DFT results

Formula	Functional	Remark	Electron injection barrier [eV]	Hole injection barrier [eV]
Fm-3m Pt(100) on P-4m2 CdZnTe2(001) [zincblende (100)]	r²SCAN+rVV10 with HSE06 band edges	this method failed a lab check: a barrier's change between two metals on one substrate	1.01	0.524